Computed values

At the DD-PBE0 on HSE06 geometries level, a lithium dopant on a magnesium site complexed with a lithium dopant on a magnesium site in magnesium monoxide (Fm-3m, #225) (charge -1, spin 1/2, about C2v symmetry, nucleus: Mg with 6 O at 2.07 to 2.13 Å, 2.13 Å from the atom with the most spin, mean of 2 alike) (remark: HSE06, which gave the structure, may spread the hole too far; the isotropic part lacks core polarization) shows a ²⁵Mg isotropic hyperfine coupling constant of 2.07 MHz and an axial component b of the ²⁵Mg hyperfine tensor (A∥ = A_iso + 2b) of -0.26 MHz.